Simulation summary

rev-vdW-DF2 run on OH* + * → H* + O* on Si/Ti-terminated Ti5Si3(0001), with * a surface site (remark: this method missed its lab check; the program warned about an electronic state) finished: Ea from the adsorbed reactant = 0.51 eV
scalar-relativistic CCSD(T) run on isolated system of one neutral manganese atom and one neutral technetium atom, lowest state found, impact parameter b = 0, vs. Ecm (remark: not checked against measurements; less sure, as one determinant describes the pair poorly) finished: r_min(E = 1 eV) = 1.898 angstrom, r_min(E = 3 eV) = 1.559 angstrom, r_min(E = 10 eV) = 1.394 angstrom
rev-vdW-DF2 run on BCl3/RuO2(110) adsorption system with a bare substrate, coverage 0.85 per nm², reacted: split into BCl2 (on O and Ru) and Cl (on Ru), 1 B-Cl bond opened (remark: the same calculation in r2SCAN+rVV10 missed its lab check; other products may be lower) finished: energy change on reactive adsorption of the gas-phase molecule (negative if exothermic) = -2.85 eV
HSE run on Ga vacancy near the interface of an Al2SiO5 layer on a GaN(0001) substrate, 4.1 Å deep in GaN from interface 2, the N-polar (000-1) face of GaN in contact with Al2SiO5, 4-fold N coordinated (remark: one site in one model; this method missed its lab check) finished: U_eff (q = 0) = 0.56 eV, U_eff (q = -1) = 0.39 eV
PBEsol on HSE06 geometries run on β-gallia, gallium-site magnesium adjacent to gallium-site aluminum, charge +1, spin 1, on the Ga site with 6 O at a mean 2.00 Å and the Ga site with 6 O at a mean 2.00 Å, about C1 symmetry finished: total spin population on the Al atoms = -0.01 electrons, total spin population on the Ga atoms = -0.02 electrons, total spin population on the Mg atoms = -0.01 electrons, total spin population on the O atoms = 2.03 electrons
transition-state theory on rev-vdW-DF2//r²SCAN+rVV10 run on α-cristobalite SiO2(101) surface with 4.9 single silanol groups/nm², reaction O-H* + Si(OMe)4 + MeNH2 → O-Si(OMe)3* + MeOH + MeNH2 (first ligand exchange), cell area 1.63 nm² (remark: r2SCAN+rVV10 missed its lab check on barriers; the products lie above the transition state) finished: log10 of the rate constant (s⁻¹) for reaction from the adsorbed state at 100 °C = 6.9, log10 of the rate constant (s⁻¹) for reaction from the adsorbed state at 200 °C = 8.0, log10 of the rate constant (s⁻¹) for reaction from the adsorbed state at 300 °C = 8.6, log10 of the rate constant (s⁻¹) for reaction from the adsorbed state at 400 °C = 9.1
optB88-vdW on rev-vdW-DF2 geometries run on bare MgO(100), ordered monolayer of the alcohol C18H38O (R-OH → RO* + H*, R = octadecyl, H* on a surface anion) (remark: not checked against measurements; a small difference, which magnifies errors; at one density or more, protons moved, so the layer isn't quite the equation's product) finished: grafting energy per additional molecule between grafting densities of 3.25 and 3.79 nm⁻² (negative = favourable) = -2.6 eV, grafting energy per additional molecule between grafting densities of 3.79 and 4.55 nm⁻² (negative = favourable) = -3.7 eV
HSE run on rutile germanium oxide [P42/mnm], germanium-site silicon adjacent to oxygen-site nitrogen, charge 0, spin 1/2, about C2v symmetry, nucleus: Ge with 5 O at 1.88 to 1.92 Å and 1 N at 1.93 Å, 1.93 Å from the atom with the most spin, mean of 2 alike finished: ⁷³Ge NQCC (eQV_zz/h) = 30.5 MHz, asymmetry parameter η = 0.70, Voronoi spin population of the atom = -0.006 electrons, net s-electron spin within the atom's projector augmented-wave sphere = -0.006 electrons, p-projected spin magnetization within the atom's PAW sphere = -0.009 electrons, Nd↑ − Nd↓ in the atom's PAW sphere = 0.002 electrons
HSE06 ΔSCF on r²SCAN geometries run on beta-Si3N4 [P63/m], C on Si's site next to Hf on Si's site, charge 0, atom: Hf with 5 N at 2.00 to 2.37 Å, part of the defect (remark: such values missed their lab check, which had only other elements; the frozen core may make Hf's shifts 10 to 20% too large) finished: Hf 4f core-level shift with respect to Hf_Si in the 0 charge state = 0.34 eV
r²SCAN + T-matrix and Boltzmann transport run on zinc-blende boron monophosphide, titanium interstitial, q = +1, S = 3/2, without phonon–carrier scattering, n_def = 1×10²⁰ cm⁻³ (remark: this method missed its lab check on dopants that give free carriers; leaves out scattering by the defect's spin or reorientation) finished: phonon thermal conductivity kph at 300 K for a Casimir length of 20 nm = 23.0 W m-1 K-1, phonon thermal conductivity kph at 300 K for a Casimir length of 100 nm = 48.1 W m-1 K-1, phonon thermal conductivity kph at 300 K for a Casimir length of 1000 nm = 94.5 W m-1 K-1
LAK on r²SCAN geometries run on amorphous indium-gallium oxide (1:5 In:Ga), O atom (bonded to 1 In and 2 Ga; 2.48 Å from the defect) at an O vacancy holding one H (charge -1; as H on metal; the missing O was bonded to 1 In and 2 Ga; nearest metals Ga at 1.4 Å, Ga at 1.6 Å, In at 2.4 Å, Ga at 2.9 Å and Ga at 3.4 Å) (remark: such values missed their lab check; a learned potential made the glass; metals trap two of the electrons, and in HSE06 such forms are almost never as stable as charge +1) finished: C_Q (e²qQ/h) of ¹⁷O = 4.43 MHz
r²SCAN on HSE06 geometries run on zinc-blende GaP [F-43m], Pt on Ga's site, charge -2, spin 1/2, about Cs symmetry, nucleus: P with 3 Ga at 2.31 to 2.33 Å and 1 Pt at 2.32 Å, 2.32 Å from the atom with the most spin, mean of 2 alike (remark: the isotropic part lacks core polarization) finished: isotropic ³¹P hyperfine coupling constant = 38.1 MHz, axial hyperfine parameter b of phosphorus-31 (with A∥ = a + 2b) = 13.0 MHz
LAK on r²SCAN geometries run on amorphous indium-gallium oxide (2:1 In:Ga), O atom (bonded to 2 In and 2 Ga; 3.61 Å from the defect) at interstitial H (charge -1; as H on metal; nearest metals In at 1.9 Å, In at 2.0 Å, In at 2.3 Å, Ga at 3.2 Å and In at 3.3 Å) (remark: such values missed their lab check; a learned potential made the glass; usually not the lowest form at this charge) finished: C_Q (e²qQ/h) of ¹⁷O = 2.84 MHz
harmonic transition-state theory on optB88-vdW//rev-vdW-DF2 run on HI* → H* + I* on O-precovered Ru(0001) (11.8 O/nm²), supercell area of 1.02 nm² (remark: the same calculation in rev-vdW-DF2 missed its lab check on clean surfaces' barriers; any barrier to entering the layer is left out; the saddle is mainly another motion than the bond's breaking) finished: log₁₀ of the reaction probability per gas-surface collision at 300 °C, without blocking by the layer = 0.0
RPBE//r²SCAN+rVV10 run on clean GaN(10-10), reaction AsH3(g) → AsH2* + H* (dissociative adsorption; AsH2 goes to the Ga atom and H to the N atom) at two top atoms that face each other across a trough (bare Ga and bare N), 1.32 nm² cell (remark: not checked against measurements) finished: adsorption energy before reaction, E(adsorbed) − E(separated) = -0.25 eV, reaction energy relative to the separated reactants = -1.40 eV
PBEsol on HSE06 geometries run on ordered Hf0.5Zr0.5O2 [Pc], hafnium-site tungsten adjacent to zirconium-site lanthanum, polar orthorhombic phase, Hf and Zr in alternate (001) planes, charge 0, spin 1/2, about C1 symmetry, nucleus: Zr with 7 O at 2.03 to 2.26 Å, 3.46 Å from the atom with the most spin (remark: hardly checked against measurements for such a metal; the isotropic part is numerically unsure by about 3 MHz; the isotropic part lacks core polarization) finished: a_iso(⁹¹Zr) = -8.40 MHz
r²SCAN run on a-In–Ga–Zn–O with cation ratio In:Ga:Zn = 1:4:1, Ga atom (bonded to 5 O; to 4 O without the defect; 2.47 Å from the defect) at interstitial H (charge -1; as a hydroxyl; nearest metals Ga at 2.5 Å, Zn at 2.5 Å, Ga at 2.5 Å, Ga at 2.5 Å and Ga at 2.7 Å) (remark: not checked against measurements; a learned potential made the glass; metals trap two of the electrons, and in HSE06 such forms are almost never as stable as charge +1; includes a lasting rearrangement of the glass; without the cell's charged background, about 0.2 eV higher per unit of positive charge; with the core hole its sign may differ) finished: initial-state Ga 1s core-level shift (CLS) from the mean Ga binding energy in the defect-free film = 0.09 eV, change in the atom's initial-state Ga 1s binding energy on introducing the defect = -0.38 eV
LC-ωPBE-D3(BJ)/SMD//B3LYP-D4 run on cleavage of the Si-N bond of SiF3-N(SiH3)2, a silicon nitride model cluster, by H₂O with acetic acid assistance in water, extra explicit waters: 3, etchant: 1 M, mechanism: associative (remark: this method missed its lab check; in ωB97M-V/SMD it lies below a neighboring minimum, so is no barrier from that side) finished: Gibbs energy ΔG of transition state 2 (transfer of hydrogen) relative to the infinitely separated reactants at 25 °C = 1.0 kJ mol⁻¹
PBE0-D3(BJ)//ωB97X-D3(BJ) run on reactant complex of the gas-phase oxidative addition Ir(hfac)(CO)2 + N2H4 → Ir(hfac)(NH2)2(CO)2, singlet; hfac: hexafluoroacetylacetonate (remark: not checked against measurements) finished: enthalpy relative to the separated reactants at 298 K = -34.9 kJ mol⁻¹
PBEsol ΔSCF on r²SCAN+rVV10 geometries run on pristine bixbyite-type Y2O3(111), C atom (in C2H5O; bonded to 3 H and C) of reacted EtOH (split into C2H5O (on Y) and H (on O)), surface coverage 0.52 nm⁻² (remark: not checked against measurements; other products may be lower) finished: core-level C 1s binding-energy shift relative to C bonded to 3 H and C in gaseous EtOH = -0.61 eV
HSE run on ordered Ga0.75Al0.25P [P-43m], arsenic interstitial, ordered phase of the alloy (remark: the guest may have taken a host atom's site) finished: As–P nearest-neighbour bond length for charge +1 = 2.33 angstrom
LAK on r²SCAN geometries run on amorphous indium-zinc oxide (5:1 In:Zn), O atom (bonded to 3 In; 3.44 Å from the defect) at an O vacancy (charge 0; the missing O was bonded to 3 In; nearest metals In at 2.3 Å, In at 2.3 Å, In at 2.4 Å, In at 2.8 Å and In at 3.2 Å) (remark: such values missed their lab check; a learned potential made the glass) finished: C_Q (e²qQ/h) of ¹⁷O = 4.47 MHz
r²SCAN run on Zn_Si defect near the interface between amorphous SiO2 and the amorphous InGaZnO4 beneath it, 5.7 Å from interface 2 in a-SiO2, coordinated by 4 O (remark: one site in one model; a metastable level in HSE06; involves a charge at which the stack's own anions bond to each other; the same calculation in HSE06 missed its lab check) finished: defect level (0/-1) above EV of a-InGaZnO4 = 0.85 eV
r²SCAN+rVV10 on rescaled rev-vdW-DF2 geometries run on S at a subsurface interstitial site of Si-terminated IrSi(011), cell convention b < a < c, S, 1.3 nm⁻², most stable site located 2.15–4.3 Å under the surface (remark: the same calculation in rev-vdW-DF2 missed its lab check on pure metals; a whole plane shifted sideways, so it may depend on the slab's size) finished: absorption energy (S referenced to gas-phase H2S − H2, negative = exothermic) = 2.72 eV, energy relative to adsorbed S = 3.99 eV
rev-vdW-DF2 run on HCOOH* → COOH* + H* on Mo(110) already carrying 2.9 × 10¹⁴ (CH3)3CN/cm², supercell area of 1.75 nm² (remark: this method missed its lab check on clean surfaces' barriers; any barrier to entering the layer is left out) finished: saddle-point energy with respect to the gaseous reactant = -1.10 eV
r²SCAN run on Mg at the Σ5 (310)[001] symmetric tilt grain boundary in bcc W, one solute atom per 0.79 nm² (remark: only its sign was checked against measurements) finished: free-surface minus interface segregation energy per solute atom (Rice-Wang, negative = embrittling), with the most stable site on either fracture surface = -2.57 eV, ΔW_sep (solute at its lowest-energy fracture-surface site) = -0.52 J/m^2
RPBE//rev-vdW-DF2 run on the reaction [CH3][N]1[Si]2[N]([CH3])[C]12[CH3]* → cyclo[C(CH3)(NCH3)N(CH3)Si]* on Co(0001) (remark: further bonds break past the saddle; the top lies below the separated reactants or products) finished: Ea from the adsorbed reactant = 0.69 eV
r²SCAN+rVV10 run on antipolar orthorhombic (Pbca) Hf0.5Zr0.5O2, clamped to the polar phase's (011) plane at +3% biaxial strain, in its own lowest orientation, one quasi-random Hf16Zr16O64 cell (remark: not checked against measurements) finished: ΔE vs. polar Pca21 film = 5.0 meV per formula unit
PBEsol on HSE06 geometries run on bixbyite indium sesquioxide [Ia-3], indium-site silver, charge +1, spin 1/2, on the In site with 6 O at a mean 2.18 Å, about Ci symmetry, nucleus: Ag with 6 O at 2.04 to 2.24 Å, part of the defect and with the most spin finished: Voronoi spin population of the atom = 0.284 electrons
r²SCAN molecular dynamics run on HfO2(-111) (monoclinic, clean surface), one impact of a neutral 25 eV O atom, normally incident, aimed 0.80 Å from O at depth 1.2 Å and 1.59 Å from Hf at depth 1.2 Å, substrate temperature 0 K, depths relative to the highest substrate atom, negative above it (remark: one trajectory, not a mean) finished: kinetic energy (KE) of the substrate atoms at a simulation time of 0.5 fs = 0.00 eV, kinetic energy (KE) of the substrate atoms at a simulation time of 4.1 fs = 0.00 eV, kinetic energy (KE) of the substrate atoms at a simulation time of 7.7 fs = 0.00 eV, kinetic energy (KE) of the substrate atoms at a simulation time of 11.3 fs = 0.01 eV, kinetic energy (KE) of the substrate atoms at a simulation time of 15 fs = 0.06 eV, kinetic energy (KE) of the substrate atoms at a simulation time of 18.7 fs = 1.44 eV
PBEsol ΔSCF on r²SCAN geometries run on monoclinic ZrO2(010) between TiN(001) electrodes with 5.5 more O per nm², Zr atom (bonded to 6 O at 2.07 to 2.33 Å and 1 N at 2.35 Å; bonded to the added N; 3.0 Å into the monoclinic ZrO2(010) from the electrode's outer plane) at N on O's site (0.7 Å outside the electrode's outer plane) in a stack (remark: atoms' shifts narrowly missed their lab check; one small model of the interface; includes a wider rearrangement of the stack; atoms move off their sites; a final state screened by an electron from the metal, up to 1 eV under the poorly screened one; the shift's zero is unsure by a few tenths of an eV) finished: Zr 3d core-level binding-energy shift ΔEB from the mean peak position 3 to 5.5 Å from the metal in monoclinic ZrO2(010) with the defect absent = -0.19 eV, initial-state term of ΔEB(Zr 3d) relative to the mean EB at 3–5.5 Å from the metal in defect-free monoclinic ZrO2(010) = 0.28 eV, final-state relaxation contribution to the Zr 3d binding energy shift relative to the average for atoms 3 to 5.5 Å from the metal in pristine monoclinic ZrO2(010) = -0.47 eV
PW6B95-D3(BJ)//ωB97X-D3(BJ) (ωB97X-V for some structures) run on gas-phase GeH4 activation by Ru(C6H6) through oxidative addition to yield RuH(C6H6)(GeH3) (remark: the same calculation in ωB97M-V missed its lab check on transition metals' reaction enthalpies) finished: enthalpy of reaction at 298 K = -169.1 kJ mol⁻¹